## Ge interstitial in a-ZrO2, for q = +4, averaged over cells with only the lowest-energy site of each counted
DFT-r2SCAN results
remark: this method missed its lab check; a learned potential made the glass
distance from Ge to its nearest atom: 1.76 Å